DFT results

With DFT-r2SCAN, we obtain for chalcopyrite cadmium tin diphosphide (remark: without LO-TO splitting) a highest-frequency Γ mode without LO–TO splitting of 345 1/cm.

With r2SCANh, we obtain for RbLaO2 (R-3m) (remark: without LO-TO splitting) a highest-frequency Γ mode without LO–TO splitting of 424 1/cm.

With r2SCAN+U, we obtain for Sr2NiMoO6 (I4/m) (remark: without LO-TO splitting) a highest-frequency Γ mode without LO–TO splitting of 819 1/cm.

With DFT-r2SCAN, we obtain for zinc gallium sulfide (ZnGa₂S₄) (P-42m, no. 111) (remark: without LO-TO splitting) a highest-frequency Γ mode without LO–TO splitting of 354 1/cm.

Calculations on wurtzite magnesium telluride with DFT-HSE06 (remark: without LO-TO splitting) yield a highest-frequency Γ mode without LO–TO splitting of 263 1/cm.

Calculations on GaMgF₅ (C222₁, no. 20) with r2SCAN0 (remark: without LO-TO splitting) yield a highest-frequency Γ mode without LO–TO splitting of 643 1/cm.

With DFT-HSE06, we obtain for monoclinic hafnium(IV) oxide (remark: without LO-TO splitting) a highest-frequency Γ mode without LO–TO splitting of 774 1/cm. As measured, it has a highest zone-centre phonon of 774 cm⁻¹ (monoclinic, highest Raman-active mode, Raman spectroscopy).

With r2SCANh, we obtain for Na2OsO4 (P-62m) (remark: without LO-TO splitting) a highest-frequency Γ mode without LO–TO splitting of 880 1/cm.